Computed values

formula & symmetry & case & functional & remark & result \\
\hline
β-Si3N4 & P63/m & Ge on Si's site next to Mg on Si's site & PBE0 & the host may rearrange around Ge_Si–Mg_Si(+1) & (+1/0) donor level above the valence band 0.40 eV \\
rhombohedral K2LiAlH6 & R-3m, #166 & potassium vacancy defect, 6c site at fractional coordinates (0, 0, 0.29), chemical potentials from the compound's predicted decomposition products & r2SCAN with HSE06 band edges & further charges may be stable & energy of formation for net charge 0 with the electron chemical potential at the VBM 3.28 eV; energy of formation for net charge -1 with the electron chemical potential at the VBM 3.89 eV \\
orthorhombic BaAgScS3 & Pnma, #62 & lanthanum substituting for barium & HSE06 & - & (+1/0) donor level above the valence band 1.84 eV; (+1/0) donor level below the conduction band 0.04 eV \\
tetragonal MnFe4SiB2(001) surface & I4/mcm, #140 & terminated by half a layer of Si, with 2 Fe beneath & r2SCAN & - & γ_surf 2.5 J/m² \\
trigonal AlGeP & P3m1, #156 & neutral phosphorus vacancy defect, Wyckoff position 1c at (2/3, 1/3, 0.41), P-rich limit & r2SCAN & - & unrelaxed defect formation energy 4.39 eV; net moment change 1 μB \\
Ti3Sn7O20 & Cmmm & Nb on Ti's site, site 4l at 0 0.5 0.3 & r2SCAN with HSE06 band edges & further charges may be stable & emission FWHM at 300 K for hole capture in charge state 0 0.60 eV \\
NASICON-type BaTi4(PO4)6(10-14) surface & - & Ti2O4-terminated, with O beneath, from the bulk band edges & HSE06 & - & CBM depth below vacuum 4.1 eV \\
HoAu2 & I4/mmm & (001) surface, ending in Au over Ho & r2SCAN & - & γ_surf 1.4 J/m² \\